First-principles data

## monoclinic Mg2CdSnO4 (Pm, No. 6)
DFT-LDA results
harmonic average of the effective mass of holes over crystal directions: 0.541 mₑ